Simulation summary

Formula  Symmetry  System  Theory  Remark  Result
GaSb  F-43m, cubic  gallium recoil atom, bonded to 4 Sb, 144-atom cell at 0 K, kicked along [1 1 0.17], 28° from pointing at a bonded neighbour, on a line that passes 0.5 Å from the Ga atom 4.3 Å ahead  r2SCAN molecular dynamics  not checked against measurements  stored energy of the relaxed damage for a recoil energy of 11.9 eV 4.66 eV
WS2  -  sulfur recoil atom, 2H polytype, bonded to 3 W, 150-atom cell at 0 K, at r2SCAN+rVV10's lattice, kicked along [0.7 0.3 -1 0.48], 31° from pointing at a bonded neighbour, on a line that passes 0.8 Å from the S atom 4.4 Å ahead, one trajectory after a recoil of 56.3 eV  RPBE on r2SCAN geometries  not checked against measurements  stored defect energy after relaxation 6.36 eV
ordered In0.5Ga0.5As  -  gallium recoil atom, CuAu-ordered zinc blende structure, bonded to 4 As, 144-atom cell at 0 K, kicked along [-0.41 -1 -0.02], 41° from pointing at a bonded neighbour, on a line that passes 1.3 Å from the As atom 4.7 Å ahead, one trajectory after a recoil of 24.8 eV  r2SCAN  not checked against measurements  stored defect energy after relaxation 5.21 eV
BN  F-43m, cubic  nitrogen recoil atom, bonded to 4 B, 184-atom cell at 0 K, kicked about 3° off [-1-1-1], 3° from pointing at a bonded neighbour, on a line that passes 0.1 Å from the B atom 1.6 Å ahead, one trajectory after a recoil of 97.2 eV  RPBE on r2SCAN geometries  not checked against measurements; run without spin, though a magnetic state lies lower  stored defect energy after relaxation 19.53 eV
AlF3  -  fluorine recoil atom, α-AlF3 structure, bonded to 2 Al, 176-atom cell at 0 K, kicked about 3° off [-1010], 78° from pointing at a bonded neighbour, on a line that passes 0.2 Å from the F atom 3.4 Å ahead, one trajectory after a recoil of 20.6 eV  HSE06 on r2SCAN geometries  not checked against measurements  stored defect energy after relaxation 5.51 eV
HfO2  -  oxygen recoil atom, monoclinic baddeleyite structure, axes a < b < c, β = 99°, bonded to 3 Hf, 192-atom cell at 0 K, kicked along [0.56 1 0.7], 55° from pointing at a bonded neighbour, on a line that passes 0.8 Å from the O atom 2.7 Å ahead, one trajectory after a recoil of 35.7 eV  RPBE on r2SCAN geometries  not checked against measurements  stored defect energy after relaxation 4.81 eV
SiC  P6_3mc, hexagonal  silicon recoil atom, 4H polytype, on one of the polytype's inequivalent sites, bonded to 4 C, 192-atom cell at 0 K, kicked about 3° off [11-20], 37° from pointing at a bonded neighbour, on a line that passes 0.2 Å from the Si atom 3.1 Å ahead, one trajectory after a recoil of 56.3 eV  RPBE on r2SCAN geometries  not checked against measurements  stored defect energy after relaxation 11.05 eV
InGaZnO4  -  recoiling O atom, layered, Ga/Zn-ordered structure, axes b < a < c, bonded to 1 Ga and 3 In, 182-atom cell at 0 K, kicked about 3° off [001], 56° from pointing at a bonded neighbour, on a line that passes 1.7 Å from the O atom 4.5 Å ahead  r2SCAN molecular dynamics  not checked against measurements  stored energy of the relaxed damage for a recoil energy of 15.7 eV 5.04 eV; stored energy of the relaxed damage for a recoil energy of 17.2 eV 5.07 eV
MoS2  -  sulfur recoil atom, 2H polytype, bonded to 3 Mo, 150-atom cell at 0 K, at r2SCAN+rVV10's lattice, kicked along [0.8 -1 0.2 -0.14], 60° from pointing at a bonded neighbour, on a line that passes 1.4 Å from the S atom 2.8 Å ahead, one trajectory after a recoil of 13.1 eV  RPBE on r2SCAN geometries  not checked against measurements  stored defect energy after relaxation 5.84 eV
WSe2  -  selenium recoil atom, 2H polytype, bonded to 3 W, 150-atom cell at 0 K, at r2SCAN+rVV10's lattice, kicked about 3° off [000-1], 128° from pointing at a bonded neighbour, on a line that passes 0.2 Å from the W atom 4.9 Å ahead  r2SCAN molecular dynamics  not checked against measurements; run without spin, though a magnetic state lies lower  stored energy of the relaxed damage for a recoil energy of 46.9 eV 8.13 eV
Sb2Te3  -  antimony recoil atom, tetradymite structure, bonded to 6 Te, 140-atom cell at 0 K, at r2SCAN+rVV10's lattice, kicked along [-0.49 -0.51 1 -0.26], 24° from pointing at a bonded neighbour, on a line that passes 1.3 Å from the Te atom 2.9 Å ahead, one trajectory after a recoil of 13.1 eV  RPBE on r2SCAN geometries  not checked against measurements  stored defect energy after relaxation 3.04 eV
Si2N2O  -  nitrogen recoil atom, sinoite structure, axes c < b < a, bonded to 3 Si, 200-atom cell at 0 K, kicked along [-0.36 -1 0.1], 69° from pointing at a bonded neighbour, on a line that passes 0.2 Å from the O atom 4.1 Å ahead  r2SCAN molecular dynamics  not checked against measurements  stored energy of the relaxed damage for a recoil energy of 17.2 eV 9.94 eV
AlAs  F-43m, cubic  aluminum recoil atom, bonded to 4 As, 144-atom cell at 0 K, kicked along [0.34 0.92 -1], 49° from pointing at a bonded neighbour, on a line that passes 1.0 Å from the Al atom 3.9 Å ahead, one trajectory after a recoil of 9.95 eV  PBEsol on r2SCAN geometries  not checked against measurements  stored defect energy after relaxation 4.61 eV